Computed values

compound	space group	method	states at the Fermi level [per eV per atom]
AuGaPd2	P4/mmm	r²SCAN	0.30
F6KPt	R-3	r²SCAN	0.76
Lu5Pb3	P6_3/mcm	r²SCAN	0.49
HfMo4Nb5	P4/mmm	r²SCAN	0.94